DFT results

Calculations on PdCo5 in P-6m2, #187 (+2.4% biaxial strain in the (11-20) plane) with MEAM (force field) yield a strain energy per atom of 14.93 meV atom⁻¹ and a mean in-plane stress σ_∥ (positive = tensile) of 8.271 GPa.
With Tersoff (force field), we obtain for Ge4Si in Imma (+1.5% biaxial strain in the (001) plane) a strain energy per atom of 4.633 meV atom⁻¹ and a mean in-plane stress σ_∥ (positive = tensile) of 2.199 GPa.
With PBE, we obtain for cadmoselite (CdSe) (+1% uniaxial strain along [0001]) a strain energy per atom of 0.418 meV atom⁻¹ and a uniaxial stress (tension positive) of 0.551 GPa.
Calculations on 8H-SiC in P63mc, #186 (+2% biaxial strain in the (0001) plane, other dimensions held) with MEAM (force field) yield a strain energy per atom of 14.67 meV atom⁻¹ and a mean in-plane stress σ_∥ (positive = tensile) of 10.91 GPa.
With PBEsol, we obtain for LiAg7O4 in C2/m, #12 (+3% biaxial strain in the (100) plane) a strain energy per atom of 3.352 meV atom⁻¹ and a mean in-plane stress σ_∥ (positive = tensile) of 1.349 GPa.
With PET-MAD-S 1.6 (machine-learned potential), we obtain for SrCuSb in P63/mmc, #194 (+1% uniaxial strain along [0001]) a strain energy per atom of 0.436 meV atom⁻¹ and a uniaxial stress (tension positive) of 0.582 GPa.
With SevenNet-l3i5 (machine-learned potential), we obtain for a 2D form of CeTe3 (-1% biaxial strain in its plane) a strain energy per atom of 2.547 meV atom⁻¹ and an average in-plane stress (tensile positive) of -1.699 N/m.
Calculations on Al2TaNbO8 in Cm, #8 (+0.75% biaxial strain in the (001) plane) with MACE-MPA-0+D3(BJ) (machine-learned potential) yield a strain energy per atom of 1.427 meV atom⁻¹ and a mean in-plane stress σ_∥ (positive = tensile) of 2.488 GPa.
With r²SCAN, we obtain for ZrNbN2 in I41/amd, #141 (+3% biaxial strain in the (001) plane) (remark: doubtful: it includes the strain energy of another functional's geometry) a strain energy per atom of -8.204 meV atom⁻¹.
Calculations on NdPt5 in P6/mmm (+1% uniaxial strain along [0001]) with SevenNet-l3i5 (machine-learned potential) yield a strain energy per atom of 1.399 meV atom⁻¹ and a uniaxial stress (tension positive) of 2.374 GPa.
With PET-OMat-S (machine-learned potential), we obtain for Mg2SSe in R-3m, #166 (-1.2% biaxial strain in the (11-20) plane) a strain energy per atom of 2.589 meV atom⁻¹ and a mean in-plane stress σ_∥ (positive = tensile) of -1.805 GPa.
With PBE+D3(BJ), we obtain for TiSn2S3Se3 in P3m1, #156 (+1.6% biaxial strain in the (0001) plane) a strain energy per atom of 4.515 meV atom⁻¹ and a mean in-plane stress σ_∥ (positive = tensile) of 2.116 GPa.
With PBEsol, we obtain for HfN in P63/mmc, #194 (+3% biaxial strain in the (0001) plane) a strain energy per atom of 38.93 meV atom⁻¹ and a mean in-plane stress σ_∥ (positive = tensile) of 17.72 GPa.
With PET-OMat-S (machine-learned potential), we obtain for M'-LuTaO4 in P2/c (+1% biaxial strain in the (001) plane) (remark: doubtful: this method may have relaxed the cell to another structure than the given one) a strain energy per atom of 2.022 meV atom⁻¹ and a mean in-plane stress σ_∥ (positive = tensile) of 2.554 GPa.
With PBEsol, we obtain for BaSrTi2O6 in Fm-3m, #225 (-0.75% biaxial strain in the (111) plane) a strain energy per atom of 1.855 meV atom⁻¹ and a mean in-plane stress σ_∥ (positive = tensile) of -2.959 GPa.
Calculations on PdNiAs in P-62m, #189 (+3.6% uniaxial strain along [11-20]) with PET-MAD-S 1.6 (machine-learned potential) yield a strain energy per atom of 5.336 meV atom⁻¹ and a uniaxial stress (tension positive) of 3.356 GPa.